Simulation summary

Zn diffusion along the coincidence interface of Rh(111) with O-terminated α-quartz SiO2(0001) (matched at 13:4 surface cells, rotated by 13.9°, SiO2 strained by -1.5% and -1.5%) was studied in PBEsol (remark: the same calculation in r2SCAN missed its lab check; an idealized interface), where its activation energy for migration of the Zn–vacancy pair on Rh sites along [-101] equals 2.59 eV, its activation energy for migration of the Zn–vacancy pair on Rh sites along [1-21] equals 2.59 eV, its Em(Zn_i) along [-101], interstitial or interstitialcy equals 1.29 eV and its Em(Zn_i) along [1-21], interstitial or interstitialcy equals 1.29 eV.